Calculated properties

Hf3SSeTe4 (space group P3m1) by BEEF-vdW -> electronic density of states near the Fermi level (within about 0.2 eV) 0.198 states/eV per atom